Calculated properties

formula & space group & method & log moment slope with log volume & hydrostatic bulk modulus [GPa] \\
\hline
VPd9Al2 & P4/mmm & DFT (r2SCAN) & 4.74 & 181 \\